{"compound": "orthorhombic Rh2ZnB(110) surface", "space_group": "Cmcm, orthorhombic", "system": "13.9 Å thick", "method": "DFT-PBEsol", "density of states within about 0.2 eV of the Fermi energy [states/eV per atom]": 0.391}
{"compound": "orthorhombic Mo3Rh5", "space_group": "Amm2, orthorhombic", "system": "tantalum substituting for molybdenum (Ta_Mo) (site 3 of 3), site fraction 1/12", "method": "hybrid DFT (HSE06)", "substitution energy [eV]": -1.17}
{"compound": "tetragonal Ta5Ga3(101) surface", "space_group": "I4/mcm, tetragonal", "system": "11.3 Å thick", "method": "r²SCAN+SOC", "remark": "doubtful: it includes the strain energy of another functional's geometry", "surface energy σ [J/m2]": 2.41}
{"compound": "orthorhombic ZrSbSe(100) surface", "space_group": "Immm, orthorhombic", "system": "5.6 Å thick", "method": "DFT (LDA)", "electron work function [eV]": 3.81}
{"compound": "orthorhombic BaSrCdAs2(100) surface", "space_group": "Cmc2_1, orthorhombic", "system": "6.7 Å thick", "method": "HSEsol", "theoretical minimum direct band gap [eV]": 0.957}
{"compound": "trigonal Rb6TeSe5", "space_group": "P31m, trigonal", "method": "DFT (r2SCAN)", "orientationally averaged effective hole mass (harmonic average) [m_e]": 1.764}
{"compound": "tetragonal ScHf4Rh5(110) surface", "space_group": "P4/mmm, tetragonal", "system": "9.2 Å thick", "method": "DFT-PBEsol", "theoretical Eg [eV]": 0.00}
{"compound": "orthorhombic ScPdP(001) surface", "space_group": "Pnma, orthorhombic", "system": "11.2 Å thick", "method": "vdW-DF-C09", "electron work function [eV]": 2.95}